Computed values

crystal & case & method & remark & result \\
\hline
bare tetragonal SrTiO3(001), SrO-ended & ordered monolayer of the thiol C4H10S (R-SH → RS* + H*, R = butyl, H* on a surface anion) & optB88-vdW on rev-vdW-DF2 geometries & this kind of calculation missed its lab check; at one density or more, protons moved, so the layer isn't quite the equation's product & preferred areal density based on per-molecule energy (3.3 versus 4.95) 3.30 molecules/nm² \\
zincite (ZnO) & As on the Zn site (As$_\text{Zn}$), net spin 0 μB at charge +3 and 1 μB at charge +2 & HSE06 + one-dimensional multiphonon theory & one charge is never the lowest (negative U); other routes probably dominate; the repulsion is overstated; such values missed their lab check badly, and real capture can be far faster & hole trapping cross-section at room temperature, direct multiphonon mechanism, trap charge +2 before capture 2.8e-24 cm²; hole trapping cross-section at 450 K, direct multiphonon mechanism, trap charge +2 before capture 2.2e-23 cm²; hole capture coefficient C$_p$ at room temperature by direct multiphonon capture, initial charge state +2 2.5e-17 cm³/s; thermal activation energy of σ$_p$ near 300 K, hole capture by the defect in charge state +2 0.14 eV \\